First-principles data

At the r²SCAN+rVV10 level, Cs2CaCdAs2 (P-4m2, tetragonal) shows a conduction-band effective mass parallel to the ab plane of 0.16 m₀ and a m_e* along c of 0.37 m₀.

At the r2SCAN level, Ag3Mg2SbO6 (P3_112, trigonal) shows a mean atoms-in-molecules (AIM) charge on Ag of 0.52 e, a mean atoms-in-molecules (AIM) charge on Mg of 1.76 e, a mean atoms-in-molecules (AIM) charge on Sb of 3.02 e and a mean atoms-in-molecules (AIM) charge on O of -1.35 e.